Simulation summary

Formula; Symmetry; Method; Result
PdP2O7; P21/c; HSE06; computed bandgap 2.62 eV
AgHgPuO5; #15; r²SCAN shifted to the HSE06 gap; "index of refraction at 589 nm for light polarized 28° from the c-axis 2.65; n_b(589 nm) 2.84; index of refraction at 589 nm along a principal axis tilted 50° from a 3.48"
Sr2Pd4CuSi3; P-4m2; r2SCAN; "imaginary dielectric function ε_2 (interband only) at 0.5 eV 75; imaginary dielectric function ε_2 (interband only) at 0.75 eV 48; imaginary dielectric function ε_2 (interband only) at 1 eV 28; imaginary dielectric function ε_2 (interband only) at 1.25 eV 19; imaginary dielectric function ε_2 (interband only) at 1.5 eV 14; imaginary dielectric function ε_2 (interband only) at 2 eV 9.5"
Ca2Fe2Si2N; #12; r2SCAN; B_0 87 GPa
B8 AlP; -; r2SCAN; "C11 203 GPa; C12 77.9 GPa; C13 54.4 GPa; C33 245 GPa; C44 40.2 GPa"
CaP7; #14; r2SCAN; "conduction-band density-of-states effective mass 1.1 m_0; effective density of states in the conduction band at 300 K 2.9e+19 cm^-3; energy separation between the two lowest conduction bands 0.13 eV; hole effective mass 1.2 m_0; valence band DOS mass 1.9 m_0; N_v at 300 K 6.8e+19 cm^-3"
Cu2ZnO4; #160; r2SCAN; resistivity × MFP, worst axis 686 ×10⁻¹⁶ Ω m²
CoNiAs2; #164; r2SCAN; E_form -0.22 eV/atom
La2Ni3RhSn4; P-4m2; r2SCAN; "avg. Bader vol. (La) 22.4 Å³; avg. Bader vol. (Ni) 16.9 Å³; avg. Bader vol. (Rh) 21.6 Å³; avg. Bader vol. (Sn) 22.5 Å³"
Cs2ScGaS4; Fddd; r²SCAN+rVV10 shifted to the HSE06 gap; "refractive index along the a axis at 589 nm 2.12; n_b(589 nm) 2.02; n (E ∥ c, λ = 589 nm) 1.99"
Pt5As2; #15; r2SCAN; "σ_abs/V for a small spherical nanoparticle in water at λ = 400–700 nm 14 μm²/μm³; σ_abs/V for a small spherical nanoparticle in water at λ = 700–1350 nm 4.4 μm²/μm³"
Sc2HfGa9; P4/mmm; r2SCAN; "unscreened Drude plasma energy 6.28 eV; lowest-energy plasmon 14.67 eV; plasmonic quality factor −ε_1/ε_2 at 633 nm 0.14; solar absorptance α_s (opaque) 31 %; fraction of daylight transmitted by a 10-nm-thick film 13 %; width of the photon-energy range with hyperbolic dispersion 0.00 eV"